Computed values

[r²SCAN] pristine Si(100) in the p(2×2) buckled-dimer reconstruction after an uptake of 3.4 HF nm⁻², recoil ejection of F from the surface, kick along the outward normal to the F atom, which has 1 F-Si bond to the surface and is outermost, 1.18 nm² cell at 0 K (remark: on a coarse k-mesh that may miss the band edges): computed VBM–CBM gap of the slab before the recoil kick = 1.56 eV